{"formula": "LiO2Br", "sg": "#138", "case": "biaxial ε∥ = +1.2%, (001) plane", "xc": "DFT-LDA", "remark": "doubtful: it relaxed to a cell whose proportions differ from the given one's by over 8%", "computed band gap Eg [eV]": 1.2}